DFT results

[DFT-r2SCAN] FeO (space group I4/mmm) (remark: not the ground state): net moment = 0.00 μB/atom
[DFT-HSE06] Sn4SiCGe4 (space group P1, triclinic), +1% (001) biaxial strain, out-of-plane dimension fixed: theoretical band gap = 0.22 eV
[DFT-r2SCAN] Al2B3P4As (space group R3m, rhombohedral), -2% equibiaxial strain in (0001): energy relative to the unstrained cell = 10.74 meV/atom, mean in-plane stress, positive in tension = -5.691 GPa
[DFT-HSE06] Ta-Co-Ni compound TaCo2Ni (space group I-4m2, tetragonal), [100], [001] shear strain component = +1.5%: net moment = 0.63 μB/atom
[SCAN+rVV10] Al-Mn-Cu compound Al4MnCu (space group P4/mmm, tetragonal): density of states within about 0.2 eV of the Fermi level = 0.181 states/eV per atom
[DFT-PBEsol] Hf2Mn (space group I4/mmm), on the lattice of Ta2Mn: bulk modulus = 208 GPa
[r2SCAN+rVV10] Y3N2 (space group R-3m): volume = 18.4 Å³/atom
[DFT-PBEsol] uranium iron silicide (UFe2Si2) (space group I4/mmm, tetragonal), +2.25% equibiaxial strain in (001): net moment = 0.12 μB/atom
[DFT-PBEsol] Ru-Cu-Al compound Ru4Cu5Al3 (space group P3m1, trigonal): density of states within about 0.4 eV of the Fermi level = 0.664 states/eV per atom
[DFT-r2SCAN] hafnium carbide (Hf2C) (space group P-3m1, trigonal): bulk modulus = 148 GPa
[DFT (LDA)] scandium indium nitride (Sc4In3N7) (space group I4/mmm, tetragonal): mean electron mass = 0.29 m_e
[MS-PBEl] Ta-Ir-Co-Cu compound TaIrCoCu (space group F-43m, cubic): volume = 13.4 Å³/atom